At the r²SCAN level, the (331) face of Sc<sub>2</sub>OsAu in Fm-3m shows a surface energy σ of 1.66 J/m².
At the r²SCAN+rVV10 level, the (310) surface of Hg2CdTeSe2 in Cmc21 shows a surface energy σ of 0.29 J/m².
According to r²SCAN, the (0001) face of MnTa<sub>4</sub>S<sub>8</sub> in P6<sub>3</sub>/mmc has a surface energy σ of 0.48 J/m².
According to r²SCAN, the (10-11) face of Ag<sub>3</sub>BiTe<sub>3</sub> in R-3 has a surface energy σ of 0.24 J/m².
According to r²SCAN, the (102) face of Al<sub>2</sub>CS in I-42d has a surface energy σ of 1.66 J/m².
According to r²SCAN, the (114) surface of TiCr2Ni9 in I4/mmm has a surface energy σ of 2.47 J/m².
At the r²SCAN+rVV10 level, the (01-13) face of AlSiCN in P3m1 (remark: may be polar) shows a surface energy σ of 3.27 J/m².
According to r²SCAN, the (011) face of Ca<sub>3</sub>Pd<sub>6</sub>Bi<sub>5</sub> in Immm has a surface energy σ of 0.56 J/m².
According to r²SCAN, the (310) face of Cu<sub>2</sub>SnSe<sub>2</sub>S in Cmc2<sub>1</sub> has a surface energy σ of 0.32 J/m².
According to r²SCAN, the (310) face of epsilon-Ti<sub>2</sub>N has a surface energy σ of 2.61 J/m².
At the r²SCAN level, the (211) face of face-centered cubic Co shows a surface energy σ of 2.69 J/m². Experiment gives Co (Fm-3m) a mean surface energy of 2.282 J/m² (high temperature, near melting point).
At the r²SCAN level, the (10-13) face of Hf<sub>2</sub>ZrB<sub>6</sub> in P6/mmm shows a surface energy σ of 3.03 J/m².
At the r²SCAN+rVV10 level, the (101) face of La<sub>3</sub>SbN<sub>2</sub> in P2<sub>1</sub>/m shows a surface energy σ of 0.54 J/m².
At the r²SCAN level, the (10-11) face of MnOs<sub>3</sub> in P6<sub>3</sub>/mmc shows a surface energy σ of 3.18 J/m².
At the r²SCAN+rVV10 level, the (110) face of wurtz-stannite Li<sub>2</sub>CdGeS<sub>4</sub> shows a surface energy σ of 0.45 J/m².
At the r²SCAN level, the (001) face of TaPd in P4/nmm shows a surface energy σ of 1.95 J/m².
According to r²SCAN+rVV10, the (110) face of Cd<sub>2</sub>ZnTe<sub>2</sub>Se in Cmc2<sub>1</sub> has a surface energy σ of 0.38 J/m².
According to r²SCAN, the (331) face of Zn<sub>3</sub>MnSe<sub>4</sub> in P-43m has a surface energy σ of 0.58 J/m².
According to r²SCAN+rVV10, the (101) surface of Cu2SiTe3 in Cc (remark: may be polar) has a surface energy σ of 0.52 J/m².
At the r²SCAN level, the (10-14) surface of RbScS2 in R-3m shows a surface energy σ of 0.33 J/m².
According to r²SCAN, the (001) surface of Mn5Co3 in Cmmm has a surface energy σ of 2.28 J/m².
At the r²SCAN+rVV10 level, the (10-13) face of Cs<sub>3</sub>NbCl<sub>8</sub> in P6<sub>3</sub>mc (remark: perhaps lowered by a distortion) shows a surface energy σ of 0.20 J/m².
At the r²SCAN level, the (210) face of orthorhombic TiNiSi in Pnma (spin polarisation off) shows a surface energy σ of 2.25 J/m².
At the r²SCAN level, the (120) face of Ni<sub>9</sub>O<sub>10</sub> in P-1 shows a surface energy σ of 1.12 J/m².
According to r²SCAN, the (111) face of In<sub>2</sub>Ge<sub>2</sub>O<sub>7</sub> in Fd-3m (remark: may be polar) has a surface energy σ of 1.65 J/m².
According to r²SCAN, the (102) face of ReNi in P4/mmm (spin polarisation off) has a surface energy σ of 2.88 J/m².
At the r²SCAN+rVV10 level, the (100) surface of SeI2 in P42/mnm shows a surface energy σ of 0.12 J/m².
At the r²SCAN+rVV10 level, the (-111) face of Ag<sub>2</sub>I<sub>3</sub>Cl in P-1 shows a surface energy σ of 0.20 J/m².
At the r²SCAN level, the (101) surface of ScAsTe in Pnma shows a surface energy σ of 0.52 J/m².
At the r²SCAN level, the (001) surface of TaNiPt2 in Pmmn (no spin) shows a surface energy σ of 1.95 J/m².
At the r²SCAN level, the (10-14) surface of MgTiN2 in R-3m shows a surface energy σ of 1.21 J/m².
At the r²SCAN level, the (01-15) surface of CdGaSbS in R3m (remark: may be polar) shows a surface energy σ of 0.65 J/m².